DFT results

Calculations on BaCoRuGe2 (I-4m2) with r2SCAN meta-GGA yield a number of electrons in occupied 4s states per Ge atom of 1.5, a band center ε_4s − E<sub>F</sub> of occupied Ge states of -8.76 eV, a number of electrons in occupied 4p states per Ge atom of 3.1 and a band center ε_4p − E<sub>F</sub> of occupied Ge states of -2.86 eV. Calculations on Na2Ru(NO)(NO2)4(OH)·2H2O (C2/m) with r2SCAN meta-GGA yield a number of electrons in occupied 4d states per Ru atom of 6.3, an occupied Ru 4d band center relative to the valence band maximum of -2.54 eV, a number of electrons in occupied 2p states per N atom of 2.6, an occupied N 2p band center relative to the valence band maximum of -7.25 eV, a number of electrons in occupied 1s states per H atom of 0.3 and an occupied H 1s band center relative to the valence band maximum of -6.84 eV. Calculations on CsBa2Ta3O10 (P4/mmm) with r2SCAN meta-GGA yield a number of electrons in occupied 2p states per O atom of 5.0 and an occupied O 2p band center relative to the valence band maximum of -2.07 eV. Calculations on the Cu-In-Al compound Cu<sub>6</sub>InAl (No. 25) with r2SCAN meta-GGA yield a number of electrons in occupied 3p states per Al atom of 2.8 and a band center ε_3p − E<sub>F</sub> of occupied Al states of -3.82 eV. With r²SCAN+rVV10, we obtain for RbK2YI6 (R3) a number of electrons in occupied 4p states per Rb atom of 6.0, an occupied Rb 4p band center relative to the valence band maximum of -9.61 eV, a number of electrons in occupied 3p states per K atom of 6.0, an occupied K 3p band center relative to the valence band maximum of -12.46 eV, a number of electrons in occupied 4d states per Y atom of 1.7 and a number of electrons in occupied 5p states per I atom of 5.6. Calculations on HfMn6Ga6 (Imm2) with r2SCAN meta-GGA yield a number of electrons in occupied 5d states per Hf atom of 3.1, a band center ε_5d − E<sub>F</sub> of occupied Hf states of -2.50 eV, a number of electrons in occupied 3d states per Mn atom of 5.7, a band center ε_3d − E<sub>F</sub> of occupied Mn states of -2.78 eV, a number of electrons in occupied 4s states per Ga atom of 1.2 and a band center ε_4s − E<sub>F</sub> of occupied Ga states of -6.68 eV. With r²SCAN+rVV10, we obtain for the rubidium lanthanum uranium selenide Rb<sub>2</sub>LaUSe<sub>4</sub> (No. 10) a number of electrons in occupied 4p states per Rb atom of 6.0, an occupied Rb 4p band center relative to the valence band maximum of -12.21 eV, a number of electrons in occupied 5d states per La atom of 1.8, a number of electrons in occupied 4f states per La atom of 0.2, an occupied La 4f band center relative to the valence band maximum of -2.67 eV and a number of electrons in occupied 6d states per U atom of 1.9. With r²SCAN+rVV10, we obtain for LaPTe (No. 62) a number of electrons in occupied 5d states per La atom of 2.0, an occupied La 5d band center relative to the valence band maximum of -2.75 eV, a number of electrons in occupied 4f states per La atom of 0.2, an occupied La 4f band center relative to the valence band maximum of -1.33 eV, a number of electrons in occupied 3p states per P atom of 3.5 and an occupied P 3p band center relative to the valence band maximum of -3.37 eV. Calculations on the Sr-Ca-La-In compound SrCaLa<sub>2</sub>In<sub>4</sub> (No. 166) with r2SCAN meta-GGA yield a number of electrons in occupied 5d states per La atom of 2.3, a band center ε_5d − E<sub>F</sub> of occupied La states of -2.01 eV, a number of electrons in occupied 4f states per La atom of 0.2, a band center ε_4f − E<sub>F</sub> of occupied La states of -0.82 eV, a number of electrons in occupied 5s states per In atom of 1.4 and a band center ε_5s − E<sub>F</sub> of occupied In states of -5.38 eV. With r2SCAN meta-GGA, we obtain for the Zr-Ti-Cr-Fe compound ZrTiCr<sub>2</sub>Fe<sub>2</sub> (No. 8) a number of electrons in occupied 4d states per Zr atom of 3.2, a band center ε_4d − E<sub>F</sub> of occupied Zr states of -1.94 eV, a number of electrons in occupied 3d states per Ti atom of 2.8, a band center ε_3d − E<sub>F</sub> of occupied Ti states of -1.68 eV, a number of electrons in occupied 3d states per Cr atom of 5.2 and a band center ε_3d − E<sub>F</sub> of occupied Cr states of -1.88 eV. Calculations on the barium holmium sulfide BaHo<sub>2</sub>S<sub>4</sub> (No. 62) with r²SCAN+rVV10 yield a number of electrons in occupied 5p states per Ba atom of 6.0, an occupied Ba 5p band center relative to the valence band maximum of -11.93 eV, a number of electrons in occupied 5d states per Ho atom of 1.8, a number of electrons in occupied 3p states per S atom of 4.9 and an occupied S 3p band center relative to the valence band maximum of -1.74 eV. With r²SCAN+rVV10, we obtain for Zr2Te3 (R-3) a number of electrons in occupied 4d states per Zr atom of 3.1, a band center ε_4d − E<sub>F</sub> of occupied Zr states of -2.83 eV, a number of electrons in occupied 5s states per Te atom of 1.7, a band center ε_5s − E<sub>F</sub> of occupied Te states of -11.90 eV, a number of electrons in occupied 5p states per Te atom of 4.4 and a band center ε_5p − E<sub>F</sub> of occupied Te states of -3.56 eV.